At the PET-OMat-S (machine-learned potential) level, trigonal Ba₂Au [P3̄m1] (remark: without LO-TO splitting) shows a top optical phonon of 84 cm⁻¹. At the r2SCAN level, tetragonal Zn₂PBr [I4̄2d] (-1.5% strain applied along the [001] axis) shows a static permittivity of 12.8. At the r2SCAN level, rhombohedral ZrSi₅C₆ [R3] shows a volume of 11.2 Å³ per atom. According to LDA+SOC, trigonal RbScSe₂ [P3̄m1] has a hole mass (harmonic mean over directions) of 0.338 m_e.